Simulation summary

hybrid DFT (HSE06) run on monoclinic PbGe2Br6 [C2/m] finished: CBM effective mass = 0.41 m_e
WC run on K2NiF4-type Ca2GeO4 [I4/mmm], -0.75% biaxial strain in the (100) plane finished: CBM effective mass = 0.43 m_e
DFT (r2SCAN) run on tetragonal Zn4O3S [I-42m], +1.6% uniaxial deformation along [110], cell otherwise fixed finished: CBM effective mass = 0.17 m_e
hybrid DFT (HSE06) run on trigonal ScAl6BN8 [P3m1] finished: CBM effective mass = 1.23 m_e
DFT (r2SCAN) run on orthorhombic K2SI3Br3 [Fmm2] finished: CBM effective mass = 0.27 m_e
DFT-PBEsol run on cubic Cs2PtI6 [Fm-3m], +1.5% (111) biaxial strain, out-of-plane dimension fixed finished: CBM effective mass = 0.35 m_e
r²SCAN+D3(BJ) run on triclinic C16H4Br4N4 [P-1] (remark: doubtful) finished: CBM effective mass = 2.80 m_e
vdW-DF2 run on triclinic C30H36Br2N2O4 [P-1] (remark: doubtful) finished: CBM effective mass = 5.36 m_e
hybrid DFT (HSE06) run on Al2SbAsS6Se2 [P1] finished: CBM effective mass = 0.82 m_e
DFT-PBEsol run on tetragonal B7N4P3 [I-4m2], uniaxial strain ε = +3% along [100] (remark: doubtful: the gap is so narrow that the bands may be inverted) finished: CBM effective mass = 0.31 m_e
DFT-PBEsol run on monoclinic Ba2LaTaO6 [C2/m] (remark: doubtful) finished: CBM effective mass = 0.74 m_e
r²SCAN+D3(BJ)-ATM run on orthorhombic CCl2F3I [Cmce] (remark: doubtful) finished: CBM effective mass = 3.37 m_e